Simulation summary

hydroxyl-terminated α-Al2O3(0001) at a bridging OH coverage of 15.3 nm⁻², C atom (in C2H6AlO; bonded to 3 H and Al) of the adsorbed product of the step O-AlMe2* + H2O2 → O-AlMe(OMe)* + H2O (earlier: AlMe3 monomer binds at O-H and loses Me as CH4), 0.73 nm⁻² coverage by r2SCAN on r2SCAN+rVV10 geometries (remark: the product may have lower forms) -> Bader charge of C (ground state) -0.70 e, Bader charge of C (with the core hole, counting its charge) -1.36 e, adsorbate's gain of Bader electrons with the core hole (which overstates the charge transfer) 0.10
clean Pt(111), C atom (in C3NiO3; bonded to O and Ni) of the adsorbed product of the step Ni(CO)4 → Ni(CO)3* + CO*, 0.94 nm⁻² coverage by r2SCAN on r2SCAN+rVV10 geometries (remark: the program warned about the relaxation's electronic state; the product may have lower forms) -> Bader charge of C (ground state) 1.06 e, Bader charge of C (with the core hole, counting its charge) 0.42 e, adsorbate's gain of Bader electrons with the core hole (which overstates the charge transfer) 0.96